otherwise H-terminated Ge(110), band of the Ge-H stretch of GeH bonded to three Ge (mixed with the Si-H stretch of SiH bonded to Ge; one mode per cell) at the reacting site after the step SiH3* → SiH* + H2(g) (at two bonded surface atoms (Ge-SiH3 and Ge-H)), 1.4 nm² surface cell | PBEsol (remark: not checked against measurements; the product may have lower forms) | infrared band strength per cell for out-of-plane polarisation: 5.2 km/mol
OH-terminated α-cristobalite SiO2(101) with 4.9 single Si-OH groups per nm², band of the rock of CH3 bonded to N (the 3rd highest in wavenumber of 3 such; 2 modes per cell) at the reacting site after the step O-Hf(C5H5)(NMe2)2* → O-HfH(C5H5)(NMe2)* + MeN=CH2 (earlier: HfCp(NMe2)3 binds at O-H and loses NMe2 as HNMe2), 1.6 nm² surface cell | rev-vdW-DF2 (remark: not checked against measurements; the product may have lower forms) | infrared band strength per cell for out-of-plane polarisation: 5.6 km/mol
hydroxylated α-Al2O3(0001) (15.3 bridging OH/nm²), band of the O-H stretch of OH bonded to two Al (the higher in wavenumber of 2 such; one mode per cell) at the reacting site before the step O-H* + SiH3(NSi2H6) → O-SiH3* + disilazane, 1.4 nm² surface cell | rev-vdW-DF2 (remark: not checked against measurements) | infrared band strength per cell for out-of-plane polarisation: 10 km/mol
hydroxylated (-111) surface of monoclinic HfO2 with 2.3 terminal OH/nm² and 2.3 bridging OH/nm², band of the O-H stretch of hydrogen-bonded OH bonded to two Hf (2 modes per cell) at the reacting site before the step O-H* + Hf(OMe)4 → O-Hf(OMe)3* + MeOH, 1.3 nm² surface cell | rev-vdW-DF2 (remark: not checked against measurements) | infrared band strength per cell for out-of-plane polarisation: 74 km/mol